Calculated properties

strontium rhodium indium boride (Sr2Rh5InB2) (P4/mbm, No. 127) / DFT-r2SCAN / volume per atom: 15.6 Å^3/atom
barium iron rhodium oxide (Ba3Fe2RhO9) (P-3m1, No. 164) / r2SCAN+U / C11: 258 GPa / C12: 94.4 GPa / C13: 73.9 GPa / C33: 263 GPa / C44: 57.4 GPa / C14: 23.8 GPa
Y2TiAu3Al4 intermetallic (P-4m2, No. 115) / DFT-r2SCAN / mean Y Bader volume: 16.6 Å3 / mean Ti Bader volume: 13.7 Å3 / mean Au Bader volume: 34.4 Å3 / mean Al Bader volume: 11.5 Å3
Cu2UO2(PO4)2 (C2/m, No. 12) / r2SCAN+U / energy above the ground-state hull: 0.0 meV atom⁻¹ / calculated density: 4.99 g/cc / formation energy with SOC: -2.347 eV atom⁻¹
tetragonal silver tantalate / DFT-r2SCAN / C11: 283 GPa / C12: 142 GPa / C13: 103 GPa / C33: 483 GPa / C44: 68.6 GPa / C66: 174 GPa
niobium zinc carbide (Nb3Zn3C) (Fd-3m, No. 227) / DFT-r2SCAN / C11: 311 GPa / C12: 106 GPa / C44: 125 GPa
diamminenickel(II) chloride (C2/m, No. 12) / r2SCAN+U+rVV10 / mean Ni spin magnetic moment including the spin polarization it induces: 2 μB
NaCdBi intermetallic (P63mc, No. 186) / r2SCAN+rVV10 / ΔEf: -0.33 eV atom⁻¹